WMoVSe6 (tungsten molybdenum vanadium selenide) (Cm, no. 8), sheet, number of layers: 2 by BEEF-vdW -> average DOS within approximately ±0.2 eV of the Fermi level 0.224 states/eV per atom, spin polarisation in the vicinity of the Fermi level -44.43 %, largest on-site spin moment 0.699 Bohr magnetons
AgSn4Sb5 (silver tin antimonide) (I4/mmm, no. 139) by DFT (PBEsol) -> average DOS within approximately ±0.2 eV of the Fermi level 0.527 states/eV per atom
TiPt2Ga (P63/mmc), (10-10) surface, 7.3 Å film by TASK -> average DOS within approximately ±0.2 eV of the Fermi level 0.535 states/eV per atom
intermetallic Mo2Rh2Pt5 (C2/m, no. 12), (100) surface, film thickness 12.4 Å by r2SCAN+SOC -> average DOS within approximately ±0.2 eV of the Fermi level 0.929 states/eV per atom
Hf3TaSe8 (P2/m), sheet, 2 layers by HSE06+D3(BJ) -> average DOS within approximately ±0.2 eV of the Fermi level 0.241 states/eV per atom
beta-uranium sesquinitride, (10-11) surface, film thickness 8.3 Å by DFT (PBEsol) -> average DOS within approximately ±0.2 eV of the Fermi level 1.394 states/eV per atom, spin polarisation in the vicinity of the Fermi level 82.00 %, largest on-site spin moment 1.280 Bohr magnetons
intermetallic Fe2Pt4Ni3 (C2/m, no. 12), (100) surface, film thickness 7.8 Å by HSE06 hybrid DFT -> average DOS within approximately ±0.2 eV of the Fermi level 0.321 states/eV per atom, spin polarisation in the vicinity of the Fermi level -16.85 %, largest on-site spin moment 3.718 Bohr magnetons
intermetallic PdNi2 (P-3m1, no. 164), (10-11) surface, film thickness 8.8 Å by r2SCAN+rVV10 -> average DOS within approximately ±0.2 eV of the Fermi level 1.010 states/eV per atom, spin polarisation in the vicinity of the Fermi level -63.21 %, largest on-site spin moment 0.983 Bohr magnetons
intermetallic RhPt (R-3m, no. 166), (10-11) surface, film thickness 7.0 Å by r2SCAN+SOC -> average DOS within approximately ±0.2 eV of the Fermi level 1.599 states/eV per atom
intermetallic ScMnRh2 (Fm-3m, no. 225), (110) surface, film thickness 8.7 Å by HSE06 hybrid DFT -> average DOS within approximately ±0.2 eV of the Fermi level 0.287 states/eV per atom, spin polarisation in the vicinity of the Fermi level -20.24 %, largest on-site spin moment 4.411 Bohr magnetons
V5RhPt4 (P4/mmm), (110) surface, 5.7 Å film by optB88-vdW -> average DOS within approximately ±0.2 eV of the Fermi level 1.154 states/eV per atom
V4Rh (C2/m), (001) surface, 10.5 Å film by HISS -> average DOS within approximately ±0.2 eV of the Fermi level 0.648 states/eV per atom
intermetallic ZrNb2Mo2 (Cmcm, no. 63) by r2SCAN+rVV10 -> average DOS within approximately ±0.2 eV of the Fermi level 1.090 states/eV per atom
intermetallic RhCu8 (I4/mmm, no. 139), (110) surface, film thickness 5.4 Å by r2SCAN meta-GGA -> average DOS within approximately ±0.2 eV of the Fermi level 0.410 states/eV per atom
Y2PTe (P63/mmc) by MS-B86bl -> average DOS within approximately ±0.2 eV of the Fermi level 0.425 states/eV per atom
intermetallic TaRh4Al5 (P4/mmm, no. 123), (110) surface, film thickness 6.2 Å by HSE06 hybrid DFT -> average DOS within approximately ±0.2 eV of the Fermi level 0.458 states/eV per atom
intermetallic Ag5Al (P-62m, no. 189), (10-10) surface, film thickness 4.3 Å by r2SCAN meta-GGA -> average DOS within approximately ±0.2 eV of the Fermi level 0.319 states/eV per atom
LaPdAuGe2 (lanthanum palladium gold germanide) (P4/nmm, no. 129), (100) surface, film thickness 6.6 Å by HSE12 -> average DOS within approximately ±0.2 eV of the Fermi level 0.408 states/eV per atom
intermetallic Fe5Pt2PdNi2 (Pmmm, no. 47), (110) surface, film thickness 6.4 Å by HSE06 hybrid DFT (remark: doubtful: the cells may be in different spin or electronic states, so their differences needn't come from the stated change) -> average DOS within approximately ±0.2 eV of the Fermi level 0.292 states/eV per atom, spin polarisation in the vicinity of the Fermi level -13.37 %, largest on-site spin moment 3.631 Bohr magnetons
Hf2ZnSi (P21/m), (100) surface, 9.9 Å film by BEEF-vdW -> average DOS within approximately ±0.2 eV of the Fermi level 0.763 states/eV per atom
intermetallic Ca2Mg2Cu, (11-20) film, thickness ≈ 8 Å, indices referred to the ordered cell, Ba substituted for the outermost Ca by AM05 (remark: doubtful) -> average DOS within approximately ±0.2 eV of the Fermi level 0.771 states/eV per atom
intermetallic Nb5WMn4 (P4/mmm, no. 123), (110) surface, film thickness 8.7 Å by HSE06 hybrid DFT -> average DOS within approximately ±0.2 eV of the Fermi level 0.550 states/eV per atom, spin polarisation in the vicinity of the Fermi level -17.84 %, largest on-site spin moment 3.452 Bohr magnetons
CaMgPd, (100) film, about 14 Å thick, with Cd for the outermost Mg by DFT (PBEsol) -> average DOS within approximately ±0.2 eV of the Fermi level 0.405 states/eV per atom
AlB2-type HfB2 (P6/mmm) by v2-sregTM -> average DOS within approximately ±0.2 eV of the Fermi level 0.103 states/eV per atom